Computed values

Fm-3m NaCl(100) on C2/c Ba2ZnO3(001), fit 2 | r²SCAN+rVV10 with HSE06 band edges | valence band offset (NaCl relative to Ba2ZnO3): -1.80 eV | conduction band offset (NaCl relative to Ba2ZnO3): 0.420 eV
Fm-3m LiCl(100) on Pnma Sr3SiO(010) | r²SCAN+rVV10 with HSE06 band edges | valence band offset (LiCl relative to Sr3SiO): -6.11 eV | conduction band offset (LiCl relative to Sr3SiO): 1.10 eV
Fm-3m KCl(100) on P63/mmc SrAgP(10-14) | r²SCAN+rVV10 with HSE06 band edges | valence band offset (KCl relative to SrAgP): -5.61 eV | conduction band offset (KCl relative to SrAgP): 0.0366 eV
cubic KCl (110)/monoclinic As2Se3 (010) stack | r²SCAN+rVV10 with HSE06 band edges | valence band offset (KCl relative to As2Se3): -1.73 eV | conduction band offset (KCl relative to As2Se3): 2.90 eV
chalcopyrite AgAlTe2 (110)/zinc-blende AlSb (110) stack | r²SCAN+rVV10 with HSE06 band edges | valence band offset (AgAlTe2 relative to AlSb): -0.496 eV | conduction band offset (AgAlTe2 relative to AlSb): -0.0883 eV
hexagonal MoTe2 (0001)/rock-salt MgO (100) stack | r²SCAN+rVV10 with HSE06 band edges | valence band offset (MoTe2 relative to MgO): 1.22 eV | conduction band offset (MoTe2 relative to MgO): -4.26 eV
cubic NaCl (110)/tetragonal Dy2O2Te (103) stack | r²SCAN+rVV10 with HSE06 band edges (remark: 4f levels left out) | valence band offset (NaCl relative to Dy2O2Te): -4.43 eV | conduction band offset (NaCl relative to Dy2O2Te): 0.583 eV
Pnma YAlO3(110) on R-3c Ga2O3(0001) | r²SCAN+rVV10 with HSE06 band edges | valence band offset (YAlO3 relative to Ga2O3): -0.549 eV | conduction band offset (YAlO3 relative to Ga2O3): 2.17 eV
cubic CdSe (110)/cubic Mg3NF3 (100) stack | r²SCAN+rVV10 with HSE06 band edges | valence band offset (CdSe relative to Mg3NF3): 1.31 eV | conduction band offset (CdSe relative to Mg3NF3): -2.79 eV
trigonal Nd2O2Se (0001)/trigonal HfS2 (0001) stack | r²SCAN+rVV10 with HSE06 band edges (remark: 4f levels left out) | valence band offset (Nd2O2Se relative to HfS2): 1.67 eV | conduction band offset (Nd2O2Se relative to HfS2): 2.80 eV
cubic Li2S (111)/trigonal Li2CeP2 (0001) stack | r²SCAN+rVV10 with HSE06 band edges | valence band offset (Li2S relative to Li2CeP2): -1.51 eV | conduction band offset (Li2S relative to Li2CeP2): 1.38 eV
Fm-3m KBr(100) on F-43m YNiBi(100) | r²SCAN+rVV10 with HSE06 band edges | valence band offset (KBr relative to YNiBi): -5.04 eV | conduction band offset (KBr relative to YNiBi): 0.259 eV
tetragonal CuGaSe2 (110)/tetragonal ZnGeAs2 (110) stack | r²SCAN+rVV10 with HSE06 band edges | valence band offset (CuGaSe2 relative to ZnGeAs2): -0.437 eV | conduction band offset (CuGaSe2 relative to ZnGeAs2): -0.0947 eV
orthorhombic Si2N2O (110)/rhombohedral Al2O3 (01-12) stack | r²SCAN+rVV10 with HSE06 band edges | valence band offset (Si2N2O relative to Al2O3): 1.37 eV | conduction band offset (Si2N2O relative to Al2O3): -0.180 eV
cubic BaS (100)/monoclinic TaON (11-1) stack | r²SCAN+rVV10 with HSE06 band edges | valence band offset (BaS relative to TaON): 0.648 eV | conduction band offset (BaS relative to TaON): 0.636 eV
tetragonal GeO2 (100)/hexagonal Si3N4 (11-20) stack | r²SCAN+rVV10 with HSE06 band edges | valence band offset (GeO2 relative to Si3N4): -0.113 eV | conduction band offset (GeO2 relative to Si3N4): -2.15 eV